First-principles data

Pt6Ca2Si3 (space group P-62m, No. 189) was studied in DFT-r2SCAN, where its reflectance trough wavelength equals 520 nm and its reflectivity at the dip equals 48 %.
Within r2SCAN+rVV10, CdRbGeAs2 (space group P-1, No. 2) is found to have an elastic stiffness C45 of 4.5 GPa, an elastic stiffness C46 of 3.6 GPa and an elastic stiffness C56 of 1.2 GPa.
Within DFT-r2SCAN, SnSc6P2S3 (space group C2/m, No. 12) is found to have an electric field gradient Vzz at Sn of 10.8 ×10²¹ V/m², an asymmetry parameter η of the Sn EFG tensor of 0.34, an electric field gradient Vzz at P of 0.35 ×10²¹ V/m² and an asymmetry parameter η of the P EFG tensor of 0.26.
Within r2SCAN+U, NiLiP4O12 (space group Cc, No. 9) is found to have a formation energy relative to the convex hull of 52 meV per atom and a crystallographic density Dx of 2.83 g/cm3.
In4Mg6La (space group P-6m2, No. 187) was studied in DFT-r2SCAN, where its electric field gradient Vzz at La equals -4.44 ×10²¹ V/m², its asymmetry parameter η of the La EFG tensor equals 0.00, its magnitude of the La quadrupole coupling constant equals 22.1 MHz and its position of the highest-frequency peak in the lanthanum NQR spectrum equals 4.74 MHz.
Within DFT-r2SCAN, Ni6GeSb (space group P4/mmm) is found to have a Sb 5s orbital occupancy per atom of 1.6, a Sb 5s-band center vs. EF (occupied states) of -11.18 eV, a Sb 5p orbital occupancy per atom of 3.5 and a Sb 5p-band center vs. EF (occupied states) of -5.65 eV.
Ga2Y5 (space group C2/c, No. 15) was studied in DFT-r2SCAN, where its plasma frequency ωp equals 1.15 eV, its square root of the mean-square Fermi velocity equals 1.87 ×10⁵ m/s, its λ × ρ0 equals 73.7 ×10⁻¹⁶ Ω m², its smallest principal plasma frequency equals 0.97 eV, its plasma frequency along the direction where it is highest equals 1.34 eV and its best-axis ρλ equals 54.6 ×10⁻¹⁶ Ω m².
Within DFT-HSE06, CdCu2GeTe2Se2 (space group Fmm2, No. 42) is found to have a theoretical bandgap energy of 0.61 eV.
Y6C2Se2S (space group C2/m, No. 12) was studied in DFT-r2SCAN, where its C_abs/V of a small sphere in water (400–700 nm) equals 17 μm²/μm³ and its C_abs/V of a small sphere in water (700–1350 nm) equals 13 μm²/μm³.
Within r2SCAN+rVV10, C6H6BClO2 (space group P21/c) is found to have an O 2p orbital occupancy per atom of 4.9, a centroid of the occupied O 2p PDOS (E_VBM = 0) of -4.53 eV, a Cl 3p orbital occupancy per atom of 5.1 and a centroid of the occupied Cl 3p PDOS (E_VBM = 0) of -2.62 eV.
Ga5IrSc3 (space group P-62m, No. 189) was studied in DFT-r2SCAN, where its interband ε2 at 0.5 eV equals 50, its interband ε2 at 0.75 eV equals 32, its interband ε2 at 1 eV equals 29, its interband ε2 at 1.25 eV equals 22, its interband ε2 at 1.5 eV equals 17 and its interband ε2 at 2 eV equals 21.
Within DFT-r2SCAN, V4Si2C (space group Pbam, No. 55) is found to have an average net Bader charge per V atom of 0.97 e, an average net Bader charge per Si atom of -1.01 e and an average net Bader charge per C atom of -1.85 e.
Li2HgGeO4 (space group I-42m) was studied in DFT-r2SCAN, where its Hg 5d orbital occupancy per atom equals 9.9, its centroid of the occupied Hg 5d PDOS (E_VBM = 0) equals -4.93 eV, its Ge 4s orbital occupancy per atom equals 0.5, its centroid of the occupied Ge 4s PDOS (E_VBM = 0) equals -6.76 eV, its Ge 4p orbital occupancy per atom equals 1.0 and its centroid of the occupied Ge 4p PDOS (E_VBM = 0) equals -3.80 eV.
Within r2SCAN+U, IrNi2CuO6 (space group R3, No. 146) is found to have a magnitude of the spin contribution to the copper magnetic moment in the presence of SOC of 0.81 μ_B, a magnitude of the spin contribution to the nickel magnetic moment in the presence of SOC of 1.54 μ_B, a magnitude of the spin contribution to the iridium magnetic moment in the presence of SOC of 0.78 μ_B, a magnitude of the spin contribution to the oxygen magnetic moment in the presence of SOC of 0.17 μ_B and a net μ_spin (SOC) of 0.21 μB per formula unit.
Within DFT-r2SCAN, InAuPt4 (space group P2_1/m, No. 11) is found to have a C_abs/V of a small sphere in water (400–700 nm) of 18 μm²/μm³ and a C_abs/V of a small sphere in water (700–1350 nm) of 4.0 μm²/μm³.
HfAg2Rb2Te4 (space group C222, No. 21) was studied in r2SCAN+rVV10, where its formation energy relative to the convex hull equals 0.0 meV per atom, its cohesive energy Ec equals 3.61 eV/atom, its crystallographic density Dx equals 5.80 g/cm3 and its DFT+SOC formation energy equals -0.860 eV/atom.